First-principles data

At the r²SCAN level, Co<sub>6</sub>Ni<sub>7</sub>Cu (P3m1) shows a near-Fermi-level density of states (DOS, window half-width ≈ 0.4 eV) of 0.908 states/eV per atom, a spin polarization near the Fermi level of -69.21 % and a largest on-site spin moment of 1.985 μ_B.

According to HSE12s, substitutional arsenic on the tin site (AsSn) (site 2 of 3) in Ca<sub>2</sub>RhIr<sub>3</sub>Sn<sub>4</sub> (C222) (site fraction 1/12) has a near-Fermi-level density of states (DOS, window half-width ≈ 0.4 eV) of 0.393 states/eV per atom.